Calculated properties

## gaseous Cr(acac), name: (acetylacetonato)chromium
G0W0@ωB97X-D3(BJ)//ωB97X-D3(BJ) results
remark: not checked against measurements
electron binding energy of occupied level 13, numbered downward from the highest with degenerate levels taken together: 14.1 eV
electron binding energy of occupied level 14, numbered downward from the highest with degenerate levels taken together: 14.4 eV
electron binding energy of occupied level 15, numbered downward from the highest with degenerate levels taken together: 14.9 eV
electron binding energy of occupied level 16, numbered downward from the highest with degenerate levels taken together: 15.8 eV
electron binding energy of occupied level 17, numbered downward from the highest with degenerate levels taken together: 16.1 eV
electron binding energy of occupied level 18, numbered downward from the highest with degenerate levels taken together: 17.2 eV

## gaseous WF5(OSiMe3), name: pentafluoro(trimethylsiloxo)tungsten
G0W0@ωB97X-D3(BJ)//ωB97X-D3(BJ) results
remark: not checked against measurements
electron binding energy of occupied level 13, numbered downward from the highest with degenerate levels taken together: 15.8 eV
electron binding energy of occupied level 14, numbered downward from the highest with degenerate levels taken together: 16.3 eV
electron binding energy of occupied level 15, numbered downward from the highest with degenerate levels taken together: 17.4 eV
electron binding energy of occupied level 16, numbered downward from the highest with degenerate levels taken together: 17.7 eV
electron binding energy of occupied level 17, numbered downward from the highest with degenerate levels taken together: 18.3 eV
electron binding energy of occupied level 18, numbered downward from the highest with degenerate levels taken together: 19.0 eV

## gaseous B(OMe)2, name: dimethoxoboron
G0W0@ωB97X-D3(BJ)//ωB97X-D3(BJ) results
remark: not checked against measurements
electron binding energy of occupied level 13, numbered downward from the highest with degenerate levels taken together: 18.2 eV
electron binding energy of occupied level 14, numbered downward from the highest with degenerate levels taken together: 22.8 eV
electron binding energy of occupied level 15, numbered downward from the highest with degenerate levels taken together: 23.5 eV
electron binding energy of occupied level 16, numbered downward from the highest with degenerate levels taken together: 31.6 eV
electron binding energy of occupied level 17, numbered downward from the highest with degenerate levels taken together: 32.3 eV

## gaseous Ta(NEt)I3, name: (ethylimido)triiodotantalum
G0W0@ωB97X-D3(BJ)//ωB97X-D3(BJ) results
remark: not checked against measurements
electron binding energy of occupied level 13, numbered downward from the highest with degenerate levels taken together: 20.9 eV
electron binding energy of occupied level 14, numbered downward from the highest with degenerate levels taken together: 23.0 eV
electron binding energy of occupied level 15, numbered downward from the highest with degenerate levels taken together: 26.6 eV

## gaseous OsO2F, name: fluorodioxoosmium
G0W0@ωB97X-D3(BJ)//ωB97X-D3(BJ) results
remark: not checked against measurements
electron binding energy of occupied level 13, numbered downward from the highest with degenerate levels taken together: 16.8 eV
electron binding energy of occupied level 14, numbered downward from the highest with degenerate levels taken together: 17.2 eV
electron binding energy of occupied level 15, numbered downward from the highest with degenerate levels taken together: 17.9 eV
electron binding energy of occupied level 16, numbered downward from the highest with degenerate levels taken together: 30.1 eV
electron binding energy of occupied level 17, numbered downward from the highest with degenerate levels taken together: 31.0 eV
electron binding energy of occupied level 18, numbered downward from the highest with degenerate levels taken together: 37.1 eV

## gaseous RuCl2Br2, name: dibromodichlororuthenium
G0W0@ωB97X-D3(BJ)//ωB97X-D3(BJ) results
remark: not checked against measurements
electron binding energy of occupied level 13, numbered downward from the highest with degenerate levels taken together: 25.3 eV

## gaseous Ni(PF3)3, name: tris(trifluorophosphine)nickel
G0W0@ωB97X-D3(BJ)//ωB97X-D3(BJ) results
remark: not checked against measurements
electron binding energy of occupied level 13, numbered downward from the highest with degenerate levels taken together: 38.5 eV
electron binding energy of occupied level 14, numbered downward from the highest with degenerate levels taken together: 39.9 eV

## gaseous RhCl(CO)3, name: tricarbonylchlororhodium
G0W0@ωB97X-D3(BJ)//ωB97X-D3(BJ) results
remark: not checked against measurements
electron binding energy of occupied level 13, numbered downward from the highest with degenerate levels taken together: 20.3 eV
electron binding energy of occupied level 14, numbered downward from the highest with degenerate levels taken together: 23.4 eV
electron binding energy of occupied level 15, numbered downward from the highest with degenerate levels taken together: 36.1 eV